## SrZrNi2Ga2 (space group Imm2), at 0.5 GPa
WC results
electronic density of states near the Fermi level (within about 0.2 eV): 0.739 states/eV per atom

## ordered Ga0.5Al0.5N (space group P3m1), biaxial ε∥ = -1%, (0001) plane
PBE results
calculated minimum direct band gap: 2.316 eV

## ordered Sc0.8Ga0.2N (space group R-3m)
PBE results
direction-averaged hole mass mh (harmonic mean): 0.621 mₑ

## fluorite-type CoSi2 (space group Fm-3m)
PBE results
electronic density of states near the Fermi level (within about 0.2 eV): 0.353 states/eV per atom
average vF: 7.324 10⁵ m/s
polycrystalline shear modulus in the Voigt-Reuss-Hill approximation: 64.77 GPa
Hill Young's modulus EH: 173.0 GPa
elastic stiffness c11: 233.2 GPa
elastic stiffness c12: 145.6 GPa
measured: Young's modulus = 160 GPa, C11 = 225 GPa (single crystal, 298 K, ultrasonic), C12 = 138 GPa (single crystal, 298 K, ultrasonic)